Computed values

| compound | space group | case | functional | remark | result |
|---|---|---|---|---|---|
| InAl7P2As6 | Pm, No. 6 | - | PBEsol+D3(BJ) | doubtful: it includes the strain energy of another functional's geometry | formation energy -0.36 eV per atom |
| RbLiCuSe2 | I-4m2, No. 119 | - | PBEsol+DMFT | - | largest lasting moment of a d shell in the paramagnet 0.032 μB; largest instantaneous moment of a d shell 0.423 μB; mass enhancement of the quasiparticles 1.013 |
| ZrTiVN3 | P3m1, No. 156 | - | DFT-PBEsol | - | density of states within about 0.2 eV of the Fermi level 0.509 states/eV per atom |
| Ta3Nb4Co6 | R-3m, No. 166 | (0001) biaxial strain, ε∥ = +1.5%, ε⊥ = 0 | MACE-MPA-0 (machine-learned potential) | - | energy relative to the unstrained cell 10.39 meV/atom; mean in-plane stress, positive in tension 7.420 GPa |
| Ti2NiSi2 | P4/mbm | - | DFT-PBEsol | - | lowest optical phonon at the zone centre (negative if imaginary) 138.3 cm⁻¹ |
| Mn3Se4 | P63/m | - | PET-OMat-S (machine-learned potential) | without LO-TO splitting | highest zone-center phonon frequency 212 cm⁻¹ |
| Ca2Co3Zn | R-3m, No. 166 | - | DFT-PBEsol | - | density 5.727 g/cm³; mean distance to the nearest neighbour 2.671 Å; lattice constant a 5.031 Å; lattice constant c 12.79 Å; mean distance from the Co site to its 12 nearest neighbours 2.766 Å |
| Mg3RuAu2 | P4/mmm, No. 123 | - | DFT-r2SCAN | - | elastic constant C33 180.2 GPa; elastic constant C44 54.29 GPa; Poisson's ratio (Hill average) 0.320 |
| C6H6S6 | P21/c, No. 14 | - | PBEsol+D3 | - | mean electron effective mass 1.49 electron masses |
| ScZrP2 | R-3m | -2.4% uniaxial strain along [0001] | DFT-r2SCAN | - | mean transverse strain 0.730 % |
| MnFe5Ga4 | P4/mmm, No. 123 | +3.38% shear deformation between [100] and [001] | DFT-HSE06 | - | theoretical band gap 0.00 eV |
| KAlSTe | I212121, No. 24 | - | PET-OMat-S (machine-learned potential) | - | volume 31.9 Å³ per atom |
| In3AlGaP2As3 | Pm, No. 6 | -1.6% strain applied along the [001] axis | DFT-HSE06 | - | lattice constant a 7.173 Å; lattice constant b 4.155 Å; lattice constant c 16.84 Å; density 4.860 g/cm³; mean distance to the nearest neighbour 2.487 Å; shortest distance from Al to its first shell of neighbours 2.426 Å |
| CuV2O6 (copper metavanadate) | P-1, No. 2 | -2% strain applied along the [001] axis | MACE-MPA-0+D3(BJ) (machine-learned potential) | - | volume 11.4 Å³ per atom |
| Mg3SSe2 | P3m1, No. 156 | - | PET-OMAD-S (machine-learned potential) | - | shear modulus (Hill average) 12.70 GPa; Young's modulus (Hill average) 35.04 GPa; elastic constant C11 66.49 GPa; elastic constant C12 42.77 GPa; elastic constant C13 36.87 GPa; elastic constant C33 69.47 GPa |
| CO2 (carbon dioxide) | P42/mnm, No. 136 | - | DFT (LDA) | - | formation energy -1.37 eV per atom |